Simulation summary

Q: What does HSE06 ΔSCF on r²SCAN+rVV10 geometries give for a C atom (in a molecule with no bond to the surface; bonded to 3 H and N; one of 8 alike) of intact adsorbed Mo(NMe2)4 on low-cristobalite SiO2 (101) facet terminated by single silanols at 4.9/nm² (coverage 0.61 per nm²) (remark: not checked against measurements)?
A: The core-level C 1s binding-energy shift (relative to C bonded to 3 H and N in gaseous Mo(NMe2)4) is 0.08 eV.